DFT results

| Crystal | System | Theory | Remark | Ea from an Arrhenius fit of the defect diffusivity over 100–400 °C, charge state +1 [eV] | lg(D0 / cm² s⁻¹), charge state +1, Arrhenius fit over 100–400 °C |
|---|---|---|---|---|---|
| interstitial H in a non-crystalline In-Ga-Zn mixed oxide (In:Ga:Zn = 3:1:1 by moles of metal) | 168-atom sample no. 5 | HSE06 (relaxed in HSE06) + transition-state theory with r2SCAN prefactors | a learned potential made the glass; the activation energy is too high, to judge by measurements | 1.31 | -0.6 |